Calculated properties

ZnCdMgSeS2 (C2)
functional: DFT (LDA)
average electron effective mass: 0.15 mₑ

ordered Ba3Mo1.5W0.5O9 (R3)
functional: GAM
average electron effective mass: 3.90 mₑ

Bi2Ca2Sr2S (I4/mmm)
functional: HSE12
average electron effective mass: 0.10 mₑ

Al4BaO7 (P63/m)
functional: DFT (LDA)
average electron effective mass: 0.46 mₑ

Ga4In3P2As5 (Cm)
functional: r²SCAN+D3(BJ)-ATM
average electron effective mass: 0.05 mₑ

ordered MoS0.5Te1.25Se0.25 (Pm)
functional: r²SCAN+rVV10
average electron effective mass: 0.60 mₑ

As2OSeS (C2/m)
functional: SOGGA
average electron effective mass: 0.37 mₑ

HfPtS3Se (Pm), sheet, 2 layers
functional: GLLB-SC
average electron effective mass: 0.40 mₑ

ordered FrBr0.4I0.6 (C2/m)
functional: DFT-r2SCAN
average electron effective mass: 0.34 mₑ

ZnLiNaSe2 (C2/m)
functional: DFT-r2SCAN
average electron effective mass: 0.21 mₑ

cristobalite-type GeO2 (P41212)
functional: vdW-DF-cx
average electron effective mass: 0.54 mₑ

Hf3In4O12 (P1)
functional: MVS
average electron effective mass: 0.35 mₑ

Ge2SnSi3C6 (P1)
functional: DFT-HSE06
average electron effective mass: 0.33 mₑ

InCs2Br4Cl (I4mm)
functional: DFT-PBEsol
average electron effective mass: 0.50 mₑ

TlCsO2 (R-3m)
functional: DFT-PBEsol
average electron effective mass: 0.28 mₑ

ZrAg3KSe3S (R3m)
functional: DFT-PBEsol
average electron effective mass: 0.26 mₑ

LiCsTeBr6 (P312)
functional: r²SCAN-L
average electron effective mass: 2.09 mₑ

FeRuSrO6 (P312)
functional: HLE17
remark: doubtful
average electron effective mass: 5.67 mₑ

BiSbTe3 (Pmn21), 2D form, 2 layers
functional: DFT (LDA)
average electron effective mass: 0.14 mₑ

Bi2Cs4O5 (Cm)
functional: DFT-PBEsol
remark: doubtful: two programs disagree under PBEsol
average electron effective mass: 1.20 mₑ

Ca5SrO6 (C2/m)
functional: DFT-PBEsol
remark: doubtful
average electron effective mass: 0.54 mₑ

ordered W0.5Mo0.5STe (Pm)
functional: GLLB-SC
remark: doubtful
average electron effective mass: 0.90 mₑ

Cs2CaICl3 (Immm)
functional: DFT-r2SCAN
average electron effective mass: 0.46 mₑ

SrScAgSeTe2 (Cmcm)
functional: r²SCAN+D3(BJ)-ATM
average electron effective mass: 0.60 mₑ